DFT results

Al2La in Fd-3m, 0.2 atomic percent excess lanthanum
functional: PBEsol + dilute-defect thermodynamics
remark: the same calculation in r2SCAN missed its lab check on diffusion in compounds; a lower path may exist
effective activation energy at 300 °C of diffusion by the La interstitial, formation plus migration: 4.29 eV